Crystal	Space group	Case	Theory	Remark	Result	experiment
CoRhAl2	P4/mmm	-	PET-OMat-S (machine-learned potential)	-	stiffness matrix element C44 120.4 GPa; ν_VRH 0.292; isotropic aggregate V_P 6.454 km/s; polycrystalline transverse sound velocity 3.499 km/s; Debye characteristic temperature from elastic data 498.9 K	-
Pb3Sn2TiO9	Pm	(001) plane strained biaxially by +1.6%	PBEsol	-	CBM effective mass 0.48 m₀	-
actinium iodide	P6_3/m	-	rev-vdW-DF2	doubtful	hole eff. mass (directional harmonic avg.) 0.711 m₀	-
TaS2	-	sheet, +0.75% biaxial strain in its plane	PET-OMat-S (machine-learned potential)	without LO-TO splitting	highest optical phonon frequency at Γ 356 cm⁻¹	-
gallium selenide	-	sheet	SevenNet-l3i5 (machine-learned potential)	-	in-plane ⟨Y_2D⟩ 47.52 N/m	-
ε-titanium hydride	I4/mmm	-	WC	-	DOS near E_F (about ±0.2 eV) 0.379 states/eV per atom	-
Mg4As2S	P3m1	ordered P3m1 structure with 25% unlike-atom pairs	PW91	-	DOS near E_F (about ±0.4 eV) 0.262 states/eV per atom; relative energy vs. the P-6m2 ordering with 100% heteroatomic pairs 95.44 meV atom⁻¹	-
Pb2CdCl6	P3m1	-	rev-vdW-DF2	-	volume per atom 28.6 Å³/atom	-
GST124	R-3m	-	r²SCAN+rVV10	-	mass density 6.682 g/cm³; average nearest-neighbour interatomic distance 2.992 Å; cell length a 4.269 Å; lattice parameter c 39.03 Å; shortest Ge nearest-neighbor distance 2.947 Å	density = 6.467 g/cm³ (stable, layered, calculated from lattice parameters), a = 4.25, c = 41 Å (trigonal)
Bi4AsTe4I	C2/m	(100) plane strained biaxially by +2%	PET-OMat-S+D3(BJ) (machine-learned potential)	-	volume per atom 33.4 Å³/atom	-
MgGe2Br6	P-3m1	-	rSCAN	doubtful: it includes the strain energy of another functional's geometry	formation enthalpy -1.05 eV atom⁻¹	-
HfTaSSe3	P3m1	-	rev-vdW-DF2	-	theoretical bandgap energy 0.00 eV	-